tetragonal RbTaAs2 (I-42d, No. 122) / TASK / m_h* (harmonic average over directions): 0.340 m_0
MgAsSe2Br (C2/m) / PBEsol (remark: doubtful) / m_h* (harmonic average over directions): 0.706 m_0
tetragonal Pb6CdTe7 (I4/mmm, No. 139) / PBEsol / m_h* (harmonic average over directions): 0.185 m_0
orthorhombic MgMn2Se2Te (Imm2, No. 44) / r2SCAN (remark: not the ground state) / m_h* (harmonic average over directions): 0.346 m_0 / largest local magnetic moment (spin contribution): 4.522 μB
β-strontium cyanamide, 8 GPa / TPSS / m_h* (harmonic average over directions): 0.809 m_0
tetragonal MgCd2WN4 (I-42m, No. 121) / r2SCAN / m_h* (harmonic average over directions): 2.409 m_0
trigonal Mg2Al2S2Se3 (P-3m1, No. 164) / r2SCAN+D3(BJ)-ATM / m_h* (harmonic average over directions): 0.587 m_0
Sr4SbCl5 (Immm) / BLYP (remark: doubtful) / m_h* (harmonic average over directions): 0.596 m_0
monoclinic CaZrGeO5 (C2/c, No. 15) / HLE17 (remark: doubtful) / m_h* (harmonic average over directions): 3.456 m_0
tetragonal Mg5O2Te3 (I-4m2, No. 119) / r2SCAN+D4 / m_h* (harmonic average over directions): 0.548 m_0
orthorhombic BaAl2Te4 (Cccm, No. 66) / r2SCAN (remark: doubtful) / m_h* (harmonic average over directions): 0.645 m_0
HfSn2S2Se4 (P3m1) / LDA / m_h* (harmonic average over directions): 0.551 m_0
cubic LiAg3ZrSe4 (P-43m, No. 215) / r2SCAN / m_h* (harmonic average over directions): 0.631 m_0
SnPbAuBr7 (P1) / PBEsol / m_h* (harmonic average over directions): 0.963 m_0 / G_Hill: 7.94 GPa / Hill-averaged Young's modulus: 20.15 GPa / Poisson's ratio (Voigt–Reuss–Hill average): 0.269 / v_L (polycrystal): 2.082 km/s
trigonal Ga3Al3P5As (P3m1, No. 156) / rSCAN / m_h* (harmonic average over directions): 0.354 m_0
orthorhombic PbMg4Se5 (Imm2, No. 44) / PBEsol+D3(BJ) (remark: doubtful) / m_h* (harmonic average over directions): 1.966 m_0
triclinic La2Au2S5O (P1, No. 1) / optB88-vdW (remark: doubtful) / m_h* (harmonic average over directions): 1.762 m_0
monoclinic Zn3CdSeS2Te (Cm, No. 8) / SOGGA / m_h* (harmonic average over directions): 0.250 m_0
monoclinic CsAgO2 (C2/c, No. 15) / r2SCAN+D3(BJ) / m_h* (harmonic average over directions): 2.685 m_0
CsIrS2 (P-3m1) / LDA (VWN) / m_h* (harmonic average over directions): 0.897 m_0
orthorhombic Ag2TiSeTe2 (Cmc21, No. 36) / r2SCAN / m_h* (harmonic average over directions): 0.490 m_0
tetragonal CsAgI2 (P4/nmm, No. 129) / r2SCAN+D3(BJ)+SOC / m_h* (harmonic average over directions): 0.677 m_0
orthorhombic InPO4 (indium phosphate) (Cmmm, No. 65) / r2SCAN / m_h* (harmonic average over directions): 1.537 m_0
tetragonal KLiWO4 (lithium potassium tungstate) (I-4, No. 82) / vdW-DF3-opt2 (remark: doubtful) / m_h* (harmonic average over directions): 5.417 m_0